Relaxed structures from a DFT study of Si on Al's site next to Si on Al's site in Al2O3 (R-3c)

They can include metastable forms, forms that only their symmetry keeps from distorting, and reference structures, such as a clean host or a free molecule. Many lattices were held, and may come from another functional. Learned potentials proposed many of the starting structures, and made any amorphous part.

A supercell with the defect (30 Al, 48 O and 2 Si atoms, charge -2), relaxed in r2SCAN:
80
Lattice="4.7596 8.2438 0 9.5191 0 0 4.7596 -2.7479 -8.6642" pbc="T T T"
Al 9.52 0 -8.412
Al 14.279 0.056 -8.388
Al 11.95 4.094 -8.388
Al 16.611 4.093 -8.388
O 10.409 -1.353 -7.586
O 7.903 -0.094 -7.586
O 12.638 -0.1 -7.582
O 10.247 1.448 -7.586
O 15.033 1.518 -7.59
O 8.047 2.749 -7.583
O 12.837 2.71 -7.59
O 14.969 4.016 -7.589
O 12.634 5.595 -7.582
O 5.766 -1.222 -7.5
O 10.337 3.863 -7.503
O 17.216 5.607 -7.503
Al 9.521 5.497 -7.012
Al 11.89 1.337 -6.72
Al 7.177 1.384 -6.72
Al 14.254 5.522 -6.721
Al 14.28 2.748 -6.26
Al 7.172 -1.361 -6.182
Al 11.874 -1.354 -6.182
Al 9.517 2.714 -6.182
O 8.753 -1.624 -5.443
O 4.046 -1.481 -5.435
O 6.395 0.136 -5.423
O 11.311 0.145 -5.443
O 13.417 1.394 -5.413
O 8.5 1.478 -5.443
O 11.203 2.638 -5.423
O 6.366 2.675 -5.413
O 8.78 4.241 -5.435
O 13.541 4.173 -5.413
O 10.979 5.482 -5.433
O 15.727 5.468 -5.423
Al 4.764 0.002 -4.59
Al 7.138 4.123 -4.59
Al 11.901 4.118 -4.589
Al 11.889 1.342 -4.181
Al 7.174 1.38 -4.181
Al 9.521 5.496 -4.202
Al 14.259 5.521 -4.182
O 7.931 -0.075 -3.348
O 10.25 1.414 -3.347
O 10.439 4.135 -3.266
O 7.882 5.381 -3.266
O 15.139 6.906 -3.347
O 10.239 6.973 -3.266
O 3.317 0.009 -3.244
O 5.513 1.265 -3.248
O 12.619 2.839 -3.248
O 7.854 2.868 -3.244
O 5.668 4.141 -3.248
O 12.631 5.367 -3.243
Si 9.52 0.001 -2.968
Al 4.761 2.748 -2.425
Al 9.501 2.812 -2.388
Al 11.855 6.821 -2.388
Al 7.206 6.855 -2.388
Al 4.775 0.011 -1.947
Al 7.123 4.129 -1.947
Al 11.903 4.104 -1.946
O 6.42 -0.117 -1.082
O 4.059 1.488 -1.083
O 10.971 2.742 -1.082
O 6.203 2.77 -1.083
O 4.022 3.984 -1.083
O 8.786 4.065 -1.099
O 6.411 5.616 -1.082
O 11.127 5.575 -1.099
O 8.65 6.846 -1.099
O 1.873 -0.12 -1.032
O 8.687 1.678 -1.031
O 13.245 6.684 -1.03
Si 9.52 0 -0.814
Al 2.447 1.413 -0.176
Al 7.073 1.412 -0.176
Al 4.762 5.419 -0.176
Al 9.521 5.495 -0.24

A supercell with the defect (30 Al, 48 O and 2 Si atoms, charge -2), relaxed in HSE06:
80
Lattice="4.7596 8.2438 0 9.5191 0 0 4.7596 -2.7479 -8.6642" pbc="T T T"
Al 9.52 0 -8.412
Al 14.279 0.056 -8.387
Al 11.95 4.094 -8.388
Al 16.611 4.093 -8.387
O 10.411 -1.353 -7.588
O 7.903 -0.095 -7.587
O 12.639 -0.099 -7.584
O 10.246 1.449 -7.586
O 15.033 1.518 -7.59
O 12.837 2.71 -7.59
O 8.046 2.75 -7.585
O 14.969 4.016 -7.59
O 12.634 5.593 -7.584
O 5.767 -1.224 -7.501
O 10.336 3.863 -7.503
O 17.217 5.608 -7.504
Al 9.521 5.497 -7.012
Al 11.891 1.337 -6.723
Al 7.177 1.384 -6.723
Al 14.253 5.522 -6.723
Al 14.28 2.748 -6.259
Al 7.172 -1.363 -6.18
Al 11.876 -1.354 -6.181
Al 9.516 2.716 -6.181
O 8.752 -1.628 -5.446
O 4.048 -1.481 -5.434
O 6.396 0.136 -5.423
O 11.316 0.147 -5.446
O 13.418 1.395 -5.412
O 8.497 1.481 -5.446
O 11.203 2.638 -5.423
O 6.365 2.676 -5.413
O 8.78 4.242 -5.434
O 13.54 4.172 -5.413
O 10.979 5.48 -5.433
O 15.727 5.468 -5.423
Al 4.764 0.002 -4.59
Al 7.138 4.123 -4.591
Al 11.902 4.118 -4.59
Al 11.89 1.341 -4.182
Al 7.174 1.381 -4.182
Al 9.521 5.496 -4.201
Al 14.259 5.521 -4.182
O 7.934 -0.074 -3.346
O 10.248 1.411 -3.347
O 10.439 4.135 -3.266
O 7.882 5.381 -3.266
O 15.137 6.909 -3.347
O 10.239 6.974 -3.266
O 3.317 0.009 -3.244
O 5.513 1.265 -3.248
O 12.618 2.839 -3.248
O 7.854 2.868 -3.244
O 5.668 4.141 -3.249
O 12.631 5.368 -3.242
Si 9.52 0.001 -2.963
Al 4.761 2.748 -2.427
Al 9.501 2.812 -2.388
Al 11.855 6.822 -2.388
Al 7.205 6.854 -2.388
Al 4.775 0.011 -1.946
Al 7.123 4.129 -1.946
Al 11.903 4.104 -1.946
O 6.42 -0.117 -1.082
O 4.059 1.488 -1.084
O 10.971 2.742 -1.082
O 6.203 2.771 -1.083
O 4.022 3.984 -1.083
O 8.787 4.064 -1.1
O 6.411 5.615 -1.082
O 11.127 5.576 -1.1
O 8.649 6.846 -1.1
O 1.869 -0.121 -1.029
O 8.689 1.675 -1.029
O 13.246 6.688 -1.028
Si 9.52 0 -0.808
Al 2.448 1.412 -0.177
Al 7.073 1.413 -0.177
Al 4.761 5.418 -0.177
Al 9.521 5.495 -0.242

A supercell with the defect (30 Al, 48 O and 2 Si atoms, charge -2), relaxed in PBEsol:
80
Lattice="4.7596 8.2438 0 9.5191 0 0 4.7596 -2.7479 -8.6642" pbc="T T T"
Al 9.52 0 -8.412
Al 14.276 0.054 -8.387
Al 11.95 4.097 -8.388
Al 16.614 4.091 -8.387
O 10.411 -1.355 -7.585
O 7.901 -0.095 -7.584
O 12.635 -0.104 -7.579
O 10.247 1.451 -7.584
O 15.033 1.519 -7.59
O 8.052 2.749 -7.581
O 12.837 2.709 -7.59
O 14.968 4.016 -7.589
O 12.631 5.599 -7.579
O 5.763 -1.225 -7.499
O 10.337 3.867 -7.502
O 17.22 5.605 -7.502
Al 9.521 5.497 -6.973
Al 11.891 1.339 -6.721
Al 7.175 1.383 -6.721
Al 14.255 5.521 -6.721
Al 14.28 2.748 -6.261
Al 7.179 -1.358 -6.18
Al 11.869 -1.35 -6.18
Al 9.517 2.707 -6.18
O 8.762 -1.614 -5.438
O 4.047 -1.486 -5.438
O 6.391 0.137 -5.426
O 11.297 0.148 -5.438
O 13.413 1.394 -5.413
O 8.505 1.465 -5.438
O 11.206 2.641 -5.426
O 6.368 2.672 -5.415
O 8.785 4.244 -5.439
O 13.542 4.176 -5.414
O 10.975 5.484 -5.437
O 15.728 5.464 -5.426
Al 4.762 0.001 -4.591
Al 7.14 4.122 -4.592
Al 11.901 4.121 -4.591
Al 11.889 1.342 -4.178
Al 7.173 1.38 -4.178
Al 9.521 5.496 -4.19
Al 14.26 5.52 -4.178
O 7.924 -0.082 -3.354
O 10.246 1.423 -3.355
O 15.149 6.904 -3.355
O 10.44 4.137 -3.266
O 7.883 5.379 -3.266
O 10.237 6.974 -3.266
O 3.32 0.01 -3.247
O 5.515 1.264 -3.248
O 12.616 2.838 -3.248
O 7.851 2.871 -3.248
O 5.668 4.142 -3.249
O 12.63 5.364 -3.246
Si 9.52 0.001 -2.963
Al 4.76 2.748 -2.427
Al 9.499 2.812 -2.39
Al 11.856 6.82 -2.389
Al 7.206 6.856 -2.39
Al 4.775 0.011 -1.943
Al 7.123 4.129 -1.944
Al 11.903 4.103 -1.943
O 6.422 -0.12 -1.081
O 4.059 1.489 -1.083
O 10.968 2.742 -1.081
O 6.202 2.77 -1.082
O 4.023 3.983 -1.083
O 8.786 4.065 -1.099
O 6.413 5.618 -1.081
O 11.127 5.575 -1.099
O 8.65 6.846 -1.099
O 1.882 -0.118 -1.043
O 8.679 1.684 -1.043
O 13.243 6.676 -1.041
Si 9.52 0 -0.799
Al 2.442 1.414 -0.179
Al 7.074 1.408 -0.179
Al 4.765 5.422 -0.179
Al 9.521 5.495 -0.24

A supercell with the defect (30 Al, 48 O and 2 Si atoms, charge -2), relaxed in RPBE:
80
Lattice="4.7596 8.2438 0 9.5191 0 0 4.7596 -2.7479 -8.6642" pbc="T T T"
Al 9.52 0 -8.413
Al 14.276 0.054 -8.387
Al 11.95 4.097 -8.388
Al 16.615 4.091 -8.388
O 10.408 -1.354 -7.585
O 7.903 -0.092 -7.584
O 12.638 -0.101 -7.579
O 10.249 1.447 -7.584
O 15.037 1.516 -7.59
O 8.049 2.75 -7.58
O 12.833 2.708 -7.59
O 14.969 4.021 -7.59
O 12.633 5.596 -7.579
O 5.76 -1.222 -7.498
O 10.341 3.869 -7.5
O 17.219 5.601 -7.5
Al 9.521 5.497 -6.993
Al 11.889 1.337 -6.719
Al 7.178 1.382 -6.719
Al 14.255 5.524 -6.72
Al 14.28 2.748 -6.261
Al 7.18 -1.358 -6.176
Al 11.868 -1.349 -6.177
Al 9.516 2.707 -6.177
O 8.767 -1.6 -5.437
O 4.044 -1.481 -5.438
O 6.39 0.133 -5.424
O 11.284 0.145 -5.437
O 13.415 1.392 -5.414
O 8.514 1.454 -5.437
O 11.203 2.644 -5.424
O 6.368 2.675 -5.415
O 8.782 4.239 -5.438
O 13.54 4.175 -5.414
O 10.98 5.484 -5.436
O 15.732 5.465 -5.424
Al 4.762 0.001 -4.591
Al 7.14 4.122 -4.592
Al 11.901 4.121 -4.591
Al 11.887 1.34 -4.178
Al 7.177 1.379 -4.178
Al 9.521 5.496 -4.195
Al 14.259 5.524 -4.178
O 7.926 -0.082 -3.353
O 10.245 1.422 -3.353
O 15.148 6.906 -3.353
O 10.436 4.138 -3.266
O 7.886 5.382 -3.266
O 10.238 6.97 -3.266
O 3.315 0.011 -3.247
O 5.518 1.268 -3.248
O 12.618 2.834 -3.248
O 7.853 2.866 -3.247
O 5.664 4.143 -3.249
O 12.633 5.368 -3.246
Si 9.52 0.001 -2.959
Al 4.76 2.748 -2.428
Al 9.5 2.811 -2.39
Al 11.856 6.821 -2.39
Al 7.205 6.856 -2.39
Al 4.776 0.012 -1.943
Al 7.122 4.129 -1.944
Al 11.903 4.103 -1.943
O 6.422 -0.116 -1.082
O 4.057 1.486 -1.083
O 10.972 2.741 -1.082
O 6.206 2.77 -1.082
O 4.021 3.987 -1.083
O 8.783 4.066 -1.099
O 6.41 5.616 -1.083
O 11.127 5.571 -1.098
O 8.653 6.847 -1.098
O 1.876 -0.112 -1.044
O 8.678 1.676 -1.045
O 13.25 6.677 -1.043
Si 9.52 0 -0.802
Al 2.442 1.415 -0.177
Al 7.073 1.406 -0.177
Al 4.767 5.422 -0.178
Al 9.521 5.495 -0.24
